| Crystal | Case | Theory | Remark | Result |
|---|---|---|---|---|
| amorphous InGaZnO_x (In/Ga/Zn molar ratio 1/1/2) | O atom (bonded to 1 In and 2 Zn; 2.78 Å from the defect) at interstitial H (charge -1; as H on metal; nearest metals In at 1.8 Å, In at 1.9 Å, Zn at 2.2 Å, Zn at 2.9 Å and Zn at 3.2 Å) | r2SCAN | such values missed their lab check; a learned potential made the glass; usually not the lowest form at this charge; includes a lasting rearrangement of the glass; the sign means little, as η is near 1 | quadrupole coupling C_Q of ¹⁷O 3.22 MHz; field-gradient asymmetry η 1 |
| amorphous InGaZnO_x (In/Ga/Zn molar ratio 2/3/1) | O atom (bonded to 2 In and 1 Ga; 3.86 Å from the defect) at an O vacancy (charge 0; the missing O was bonded to 2 In, 1 Ga and 1 Zn; nearest metals Ga at 1.6 Å, In at 1.7 Å, Zn at 2.1 Å, In at 2.5 Å and In at 3.5 Å) | HSE06 on r2SCAN geometries | such values missed their lab check; a learned potential made the glass | quadrupole coupling C_Q of ¹⁷O 5.39 MHz |
| amorphous InGaZnO4 of low density (5.53 g/cm³) | O atom (bonded to 2 Ga and 1 Zn; 3.87 Å from the defect) at an O vacancy (charge 0; the missing O was bonded to 1 In, 1 Ga and 1 Zn; nearest metals Zn at 2.2 Å, In at 2.2 Å, Ga at 2.6 Å, Zn at 3.2 Å and Zn at 3.3 Å) | HSE06 on r2SCAN geometries | such values missed their lab check; a learned potential made the glass; it may ionize in a larger cell | quadrupole coupling C_Q of ¹⁷O 5.43 MHz |
| amorphous In-Ga-Zn oxide (In:Ga:Zn = 2:1:1) | O atom (bonded to 3 In and 1 Zn; 2.69 Å from the defect) at an O vacancy holding two H (charge +2; as one H on metal and a hydroxyl; the missing O was bonded to 3 In and 1 Zn; nearest metals Zn at 1.8 Å, In at 2.1 Å, In at 2.4 Å, In at 2.4 Å and Ga at 3.8 Å) | HSE06 on r2SCAN geometries | such values missed their lab check; a learned potential made the glass | quadrupole coupling C_Q of ¹⁷O 2.81 MHz |
| amorphous ternary oxide containing indium and gallium in a mole ratio of 3 to 1 | O atom (bonded to 3 In and 1 Ga; 3.27 Å from the defect) at interstitial H (charge +1; as a hydroxyl; nearest metals In at 2.6 Å, In at 2.6 Å, Ga at 2.8 Å, In at 2.8 Å and In at 3.2 Å) | LAK on r2SCAN geometries | such values missed their lab check; a learned potential made the glass; includes a lasting rearrangement of the glass | quadrupole coupling C_Q of ¹⁷O -1.92 MHz |
| amorphous In-Ga-Zn oxide (In:Ga:Zn = 1:3:6) | O atom (bonded to 1 In and 2 Zn; to 1 In and 3 Zn without the defect; 1.82 Å from the defect) at an O vacancy (charge +2; the missing O was bonded to 1 In and 2 Zn; nearest metals In at 2.1 Å, Zn at 2.3 Å, Zn at 3.0 Å, Ga at 3.3 Å and Zn at 3.4 Å) | HSE06 on r2SCAN geometries | such values missed their lab check; a learned potential made the glass | quadrupole coupling C_Q of ¹⁷O -4.94 MHz |
| amorphous InGaZnO_x (In/Ga/Zn molar ratio 3/2/1) | O atom (bonded to 2 In and 1 Zn at 2.06 to 2.09 Å), quenched structure 1, no defects | LAK on r2SCAN geometries | such values missed their lab check; a learned potential made the glass | quadrupole coupling C_Q of ¹⁷O 2.89 MHz |
| amorphous In-Ga-Zn oxide (In:Ga:Zn = 3:1:1) | O atom (bonded to 3 In and 1 Ga; 2.93 Å from the defect) at an O vacancy holding one H (charge +1; as H on metal; the missing O was bonded to 3 In and 1 Ga; nearest metals Ga at 2.0 Å, In at 2.3 Å, In at 2.4 Å, In at 2.5 Å and In at 2.9 Å) | LAK on r2SCAN geometries | such values missed their lab check; a learned potential made the glass | quadrupole coupling C_Q of ¹⁷O 2.39 MHz |
| amorphous InGaZnO_x (In/Ga/Zn molar ratio 2/2/1) | O atom (of a hydroxyl; neighbours Ga at 1.97 Å (which has 5 O), Zn at 2.08 Å (4 O), In at 2.32 Å (3 O); H at 0.987 Å; 0.99 Å from the defect) at interstitial H (charge -1; as a hydroxyl; nearest metals Ga at 2.4 Å, Zn at 2.4 Å, Ga at 2.6 Å, In at 2.8 Å and Zn at 2.9 Å) | r2SCAN | such values missed their lab check; a learned potential made the glass; it may ionize in a larger cell; metals trap two of the electrons, and in HSE06 such forms are almost never as stable as charge +1 | quadrupole coupling C_Q of ¹⁷O -5.12 MHz; field-gradient asymmetry η 0.86 |
| amorphous ternary oxide containing indium and zinc in a mole ratio of 1 to 2 | O atom (bonded to 1 In and 3 Zn at 1.93 to 2.14 Å), quenched structure 2, no defects | LAK on r2SCAN geometries | such values missed their lab check; a learned potential made the glass | quadrupole coupling C_Q of ¹⁷O 2.87 MHz |
| Ga₂O₃ in the amorphous state | O atom (bonded to 3 Ga; 2.68 Å from the defect) (the lower in coupling of 2 such) at an O vacancy holding one H (charge -1; as H on metal; the missing O was bonded to 3 Ga; nearest metals Ga at 1.6 Å, Ga at 1.6 Å, Ga at 2.1 Å, Ga at 3.3 Å and Ga at 3.4 Å) | HSE06 on r2SCAN geometries | such values missed their lab check; a learned potential made the glass; metals trap two of the electrons, and in HSE06 such forms are almost never as stable as charge +1 | quadrupole coupling C_Q of ¹⁷O 4.71 MHz |
| amorphous In-Ga-Zn oxide (In:Ga:Zn = 1:2:1) | O atom (of a hydroxyl; neighbours Ga at 1.85 Å (which has 4 O), In at 2.13 Å (5 O); H at 0.999 Å; 1.0 Å from the defect) at interstitial H (charge -1; as a hydroxyl; nearest metals Ga at 2.5 Å, Ga at 2.6 Å, Ga at 2.6 Å, In at 2.7 Å and Ga at 3.4 Å) | r2SCAN | such values missed their lab check; a learned potential made the glass; metals trap two of the electrons, and in HSE06 such forms are almost never as stable as charge +1; includes a lasting rearrangement of the glass; the sign means little, as η is near 1 | quadrupole coupling C_Q of ¹⁷O 5.17 MHz; field-gradient asymmetry η 0.85 |
| In₂O₃ in the amorphous state | O atom (bonded to 4 In; 2.99 Å from the defect) at an O vacancy (charge 0; the missing O was bonded to 3 In; nearest metals In at 1.7 Å, In at 2.0 Å, In at 2.6 Å, In at 3.8 Å and In at 3.8 Å) | r2SCAN | such values missed their lab check; a learned potential made the glass; it may ionize in a larger cell | quadrupole coupling C_Q of ¹⁷O 1.80 MHz; field-gradient asymmetry η 0.89 |
| amorphous ternary oxide containing indium and zinc in a mole ratio of 1 to 3 | O atom (bonded to 3 Zn; 3.50 Å from the defect) at an O vacancy holding one H (charge -1; as H on metal; the missing O was bonded to 4 Zn; nearest metals Zn at 1.3 Å, Zn at 1.7 Å, Zn at 1.7 Å, Zn at 2.8 Å and In at 3.3 Å) | r2SCAN | such values missed their lab check; a learned potential made the glass; it may ionize in a larger cell; metals trap two of the electrons, and in HSE06 such forms are almost never as stable as charge +1; includes a lasting rearrangement of the glass | quadrupole coupling C_Q of ¹⁷O 4.37 MHz; field-gradient asymmetry η 0.61 |
| amorphous ternary oxide containing indium and zinc in a mole ratio of 2 to 1 | O atom (bonded to 4 In; 3.07 Å from the defect) at an O vacancy (charge +2; the missing O was bonded to 4 In; nearest metals In at 2.0 Å, In at 2.1 Å, In at 2.3 Å, In at 2.6 Å and In at 3.4 Å) | r2SCAN | such values missed their lab check; a learned potential made the glass | quadrupole coupling C_Q of ¹⁷O -2.41 MHz; field-gradient asymmetry η 0.82 |
| amorphous InGaZnO_x (In/Ga/Zn molar ratio 2/1/2) | O atom (bonded to 2 In and 2 Zn at 2.06 to 2.23 Å), quenched structure 3, no defects | HSE06 on r2SCAN geometries | such values missed their lab check; a learned potential made the glass | quadrupole coupling C_Q of ¹⁷O 2.85 MHz |
| amorphous InGaZnO_x (In/Ga/Zn molar ratio 5/1/6) | O atom (bonded to 3 In and 1 Zn; 3.26 Å from the defect) at an O vacancy holding one H (charge +1; as H on metal; the missing O was bonded to 2 In and 2 Zn; nearest metals Zn at 1.9 Å, In at 2.0 Å, In at 2.2 Å, Zn at 2.4 Å and Zn at 3.0 Å) | LAK on r2SCAN geometries | such values missed their lab check; a learned potential made the glass | quadrupole coupling C_Q of ¹⁷O -2.28 MHz |
| amorphous InGaZnO_x (In/Ga/Zn molar ratio 4/2/3) | O atom (bonded to 2 In, 1 Ga and 1 Zn at 1.91 to 2.26 Å), quenched structure 1, no defects | HSE06 on r2SCAN geometries | such values missed their lab check; a learned potential made the glass | quadrupole coupling C_Q of ¹⁷O 3.10 MHz |
| amorphous ternary oxide containing gallium and zinc in a mole ratio of 5 to 1 | O atom (neighbours Ga at 1.86 Å (which has 4 O), Ga at 1.87 Å (4 O), Zn at 1.97 Å (4 O); 2.23 Å from the defect) at an O vacancy (charge +2; the missing O was bonded to 2 Ga and 1 Zn; nearest metals Ga at 2.0 Å, Zn at 2.4 Å, Ga at 2.9 Å, Ga at 3.0 Å and Ga at 3.1 Å) | r2SCAN | such values missed their lab check; a learned potential made the glass; includes a lasting rearrangement of the glass | quadrupole coupling C_Q of ¹⁷O 6.03 MHz; field-gradient asymmetry η 0.19 |
| amorphous ternary oxide containing indium and gallium in a mole ratio of 1 to 5 | O atom (bonded to 3 Ga at 1.83 to 2.02 Å), quenched structure 2, no defects | r2SCAN | such values missed their lab check; a learned potential made the glass | quadrupole coupling C_Q of ¹⁷O 5.28 MHz; field-gradient asymmetry η 0.38 |
| amorphous InGaZnO_x (In/Ga/Zn molar ratio 3/1/2) | O atom (bonded to 3 In and 1 Zn; 3.86 Å from the defect) at interstitial H (charge -1; as a hydroxyl; nearest metals Zn at 2.2 Å, In at 2.4 Å, In at 2.6 Å, In at 2.7 Å and Ga at 3.0 Å) | HSE06 on r2SCAN geometries | such values missed their lab check; a learned potential made the glass; metals trap two of the electrons, and in HSE06 such forms are almost never as stable as charge +1 | quadrupole coupling C_Q of ¹⁷O 3.65 MHz |
| amorphous In-Ga-Zn oxide (In:Ga:Zn = 10:1:1) | O atom (bonded to 3 In at 2.05 to 2.18 Å), defect-free, quenched sample 2 | HSE06 on r2SCAN geometries | such values missed their lab check; a learned potential made the glass | quadrupole coupling C_Q of ¹⁷O 3.95 MHz |
| amorphous ternary oxide containing indium and zinc in a mole ratio of 1 to 1 | O atom (bonded to 1 In and 3 Zn; to 1 In and 2 Zn without the defect; 3.71 Å from the defect) at interstitial H (charge -1; as H on metal; nearest metals Zn at 1.6 Å, In at 1.9 Å, Zn at 2.4 Å, Zn at 2.7 Å and In at 2.8 Å) | r2SCAN | such values missed their lab check; a learned potential made the glass; usually not the lowest form at this charge | quadrupole coupling C_Q of ¹⁷O 3.15 MHz; field-gradient asymmetry η 0.38 |
| amorphous InGaZnO_x (In/Ga/Zn molar ratio 5/1/3) | O atom (neighbours Ga at 1.83 Å (which has 4 O), Zn at 1.95 Å (4 O), In at 2.04 Å (6 O); 2.49 Å from the defect) at interstitial H (charge -1; as H on metal; nearest metals Zn at 1.6 Å, Zn at 1.7 Å, Zn at 2.9 Å, In at 2.9 Å and Ga at 3.0 Å) | LAK on r2SCAN geometries | such values missed their lab check; a learned potential made the glass; usually not the lowest form at this charge | quadrupole coupling C_Q of ¹⁷O 5.37 MHz; field-gradient asymmetry η 0.66 |